{"formula": "substitutional P at a Si site of the coincidence interface joining Si-terminated CoSi2(111) to N-terminated wurtzite AlN(000-1)", "case": "solute on the most compressed Si site, one per 1.10 nm², 9:13 cell match, 13.9° rotation, AlN strain 0.7% and 0.7%", "xc": "DFT-r2SCAN", "remark": "not checked against measurements; an idealized interface, with no sites tried inside the AlN", "segregation energy from a substitutional site in bulk CoSi2 (negative if bound) [eV]": 0.26}